Within r2SCAN+rVV10 shifted to the HSE06 gap, C$_8$H$_{10}$CuN$_6$S$_2$ [P$\bar{1}$] is found to have a long-wavelength limit of the optical refractive index n$_∞$ of 1.80, an ε$_∞$ of 3.26, a 589 nm refractive index of 1.85, a Δn (long-wavelength limit) of 0.285, a birefringence at 589 nm of 0.321 and an Abbe no. of 23.

UNbO$_5$ [P222$_1$] was studied in r2SCAN+U shifted to the HSE06 gap, where its long-wavelength limit of the optical refractive index n$_∞$ equals 2.17, its ε$_∞$ equals 4.70, its 589 nm refractive index equals 2.24, its Δn (long-wavelength limit) equals 0.140, its birefringence at 589 nm equals 0.144 and its Abbe no. equals 23.

TlGaCr$_2$O$_8$ [P$\bar{3}$m1] was studied in r2SCAN shifted to the HSE06 gap, where its long-wavelength limit of the optical refractive index n$_∞$ equals 2.09, its ε$_∞$ equals 4.36, its 589 nm refractive index equals 2.18, its Δn (long-wavelength limit) equals 0.007, its birefringence at 589 nm equals 0.002 and its Abbe no. equals 15.

Within r2SCAN+U shifted to the HSE06 gap, Rb$_2$KVF$_6$ [P$\bar{1}$] is found to have a long-wavelength limit of the optical refractive index n$_∞$ of 1.45, an ε$_∞$ of 2.10, a 589 nm refractive index of 1.46, a Δn (long-wavelength limit) of 0.002, a birefringence at 589 nm of 0.002 and an Abbe no. of 86.

Sr$_4$Ni$_3$O$_9$ [P321] was studied in r2SCAN+U shifted to the HSE06 gap, where its long-wavelength limit of the optical refractive index n$_∞$ equals 2.23, its ε$_∞$ equals 4.98, its 589 nm refractive index equals 2.38, its Δn (long-wavelength limit) equals 0.151, its birefringence at 589 nm equals 0.199 and its Abbe no. equals 8.9.

C$_{17}$H$_{15}$N$_3$O$_4$S [P$\bar{1}$] was studied in r2SCAN+rVV10 shifted to the HSE06 gap, where its long-wavelength limit of the optical refractive index n$_∞$ equals 1.87, its ε$_∞$ equals 3.50, its 589 nm refractive index equals 1.96, its Δn (long-wavelength limit) equals 0.401, its birefringence at 589 nm equals 0.515 and its Abbe no. equals 10.

C$_{10}$H$_{10}$F$_6$O [P$\bar{1}$] was studied in r2SCAN+rVV10 shifted to the HSE06 gap, where its long-wavelength limit of the optical refractive index n$_∞$ equals 1.56, its ε$_∞$ equals 2.45, its 589 nm refractive index equals 1.58, its Δn (long-wavelength limit) equals 0.117, its birefringence at 589 nm equals 0.126 and its Abbe no. equals 54.

Within r2SCAN+U shifted to the HSE06 gap, KTl$_2$V$_3$F$_{12}$ [R$\bar{3}$m] is found to have a long-wavelength limit of the optical refractive index n$_∞$ of 1.60, an ε$_∞$ of 2.57, a 589 nm refractive index of 1.62, a Δn (long-wavelength limit) of 0.057, a birefringence at 589 nm of 0.057 and an Abbe no. of 40.

Within r2SCAN+rVV10 shifted to the HSE06 gap, Cs4PdAs2S8 [P-1] is found to have a long-wavelength limit of the optical refractive index n$_∞$ of 2.08, an ε$_∞$ of 4.33, a 589 nm refractive index of 2.17, a Δn (long-wavelength limit) of 0.196, a birefringence at 589 nm of 0.240 and an Abbe no. of 15.

Within r2SCAN+rVV10 shifted to the HSE06 gap, Cs2IF [P4/nmm] is found to have a long-wavelength limit of the optical refractive index n$_∞$ of 1.67, an ε$_∞$ of 2.78, a 589 nm refractive index of 1.70, a Δn (long-wavelength limit) of 0.011, a birefringence at 589 nm of 0.013 and an Abbe no. of 33.

K2MgCoF6 [P4/mmm] was studied in r2SCAN+U shifted to the HSE06 gap, where its long-wavelength limit of the optical refractive index n$_∞$ equals 1.46, its ε$_∞$ equals 2.12, its 589 nm refractive index equals 1.46, its Δn (long-wavelength limit) equals 0.010, its birefringence at 589 nm equals 0.011 and its Abbe no. equals 94.

Within r2SCAN+rVV10 shifted to the HSE06 gap, C10H6Cu2N4 [C2/c] is found to have a long-wavelength limit of the optical refractive index n$_∞$ of 1.95, an ε$_∞$ of 3.78, a 589 nm refractive index of 2.05, a Δn (long-wavelength limit) of 0.452, a birefringence at 589 nm of 0.567 and an Abbe no. of 9.6.